Simulation summary

When the Mn-Co-Pd-Ni compound Mn$_2$CoPd$_2$Ni$_3$ (space group Pmm2) is calculated with DFT-r2SCAN, the DOS near E$_F$ (about ±0.4 eV) is 0.605 states/eV per atom, the spin polarization near E$_F$ is -45.66 % and the largest on-site spin moment is 3.962 μB. We ran OFR2 on a substitutional hafnium impurity at the tantalum site (HfTa) (site 1 of 2) in Ta4InC2P (space group P-6m2, No. 187) (1 in 16) and found that its DOS near E$_F$ (about ±0.4 eV) is 0.372 states/eV per atom. We ran HISS on the neutral nickel vacancy in Nb-Ni-Sn compound NbNiSn (space group F$\bar{4}$3m) (24-atom host supercell) and found that its DOS near E$_F$ (about ±0.4 eV) is 0.374 states/eV per atom. We ran DFT-HSE06 on scandium at the titanium position in L12 Pd$_3$Ti (1 out of 8) (remark: doubtful: the k-mesh, or the interpolation on it, may be too coarse) and found that its DOS near E$_F$ (about ±0.4 eV) is 0.143 states/eV per atom. We ran DFT-PBEsol on the Nb-V compound NbV$_2$ (space group P6$_3$/mmc) and found that its DOS near E$_F$ (about ±0.4 eV) is 1.018 states/eV per atom. We ran DFT-HSE06 on barium magnesium germanide (BaMg$_4$Ge$_3$) (space group P4/mmm) and found that its DOS near E$_F$ (about ±0.4 eV) is 0.112 states/eV per atom. We ran BEEF-vdW on PtS$_2$Te$_3$Y$_6$ (space group C2/m) and found that its DOS near E$_F$ (about ±0.4 eV) is 0.479 states/eV per atom. When manganese nickel germanide (Mn$_2$Ni$_3$Ge) (space group R$\bar{3}$m) is calculated with DFT-HSE06, the DOS near E$_F$ (about ±0.4 eV) is 0.342 states/eV per atom, the spin polarization near E$_F$ is -26.52 % and the largest on-site spin moment is 4.268 μB. When a neutral carbon interstitial defect in calcium ruthenium phosphide (CaRu$_2$P$_2$) (space group I4/mmm) (25-atom host supercell) is calculated with SOGGA, the DOS near E$_F$ (about ±0.4 eV) is 0.349 states/eV per atom. We ran BEEF-vdW on the Zr-Ti-Ir compound ZrTi$_4$Ir (space group C2/m) and found that its DOS near E$_F$ (about ±0.4 eV) is 1.198 states/eV per atom. We ran DFT-r2SCAN on platinum palladium nickel silicide (PtPd$_3$Ni$_4$Si$_8$) (space group Pm) and found that its DOS near E$_F$ (about ±0.4 eV) is 0.255 states/eV per atom. When Ga substituting for Zn (8-fold site) in YNiZn4 (space group P-6m2) (12.5% Ga) is calculated with DFT-r2SCAN, the DOS near E$_F$ (about ±0.4 eV) is 0.463 states/eV per atom.